{"formula": "ZrAsBr", "sg": "P3m1", "case": "sheet, 2 layers", "xc": "r2SCAN", "remark": "doubtful", "directionally averaged hole effective mass (harmonic mean) [m0]": 1.047}
{"formula": "rhombohedral Sb2Se3", "sg": "R-3m", "case": "sheet, 1 layer", "xc": "PBE+D3(BJ)", "directionally averaged hole effective mass (harmonic mean) [m0]": 0.589}